PBEsol on r2SCAN geometries gives interstitial Ag in Hf (space group P63/mmc) (remark: not checked against measurements) an Ag defect formation energy (reference: elemental bulk Ag) of 3.42 eV.

DFT-r2SCAN gives the V_Al–He complex in AlOs (space group Pm-3m) (He (neighbours: 7 Al, 7 Os), one Os shifted to an Al site, energy incl. vacancy formation, He referenced to gaseous He, removed Al to the pure element) (remark: not checked against measurements) a heat of solution without zero-point correction of 4.94 eV and a zero-point-corrected energy of solution ΔE_sol of 5.03 eV.

PBEsol on r2SCAN geometries gives interstitial Ru in Ta4N5 (space group I4/m) (remark: not checked against measurements) a Ru defect formation energy (reference: elemental bulk Ru) of 3.41 eV.

optB86b-vdW on r2SCAN geometries predicts that substitutional Bi on the Co site in CoSi2 (cobalt disilicide) (space group Fm-3m) (remark: not checked against measurements) has a dissolution energy of Bi with elemental bulk Bi and Co as reference states of 5.18 eV.